r2SCAN+U predicts that MoFe2Sr3O9 (space group C2/m) has a magnetization M of 0.00 Bohr magnetons per atom. HSE gives Al2Zn3Se6 (space group R3) a magnetization M of 0.00 Bohr magnetons per atom. r2SCANh gives Cu2InSe3 (space group Cc) a magnetization M of 0.00 Bohr magnetons per atom. rev-vdW-DF2 predicts that tin sesquiselenide (space group P-3m1) has a magnetization M of 0.00 Bohr magnetons per atom. GGA-PBEsol gives WC-type ZrSe (space group P-6m2) a magnetization M of 0.00 Bohr magnetons per atom. r2SCAN+rVV10 predicts that ordered SrSe0.75S0.25 (space group R-3m) has a magnetization M of 0.00 Bohr magnetons per atom. r2SCAN+D4 gives Ge8Se7S (space group P-1) a magnetization M of 0.00 Bohr magnetons per atom. r2SCAN+rVV10 predicts that TlCsSiSe3 (space group C2/m) has a magnetization M of 0.00 Bohr magnetons per atom.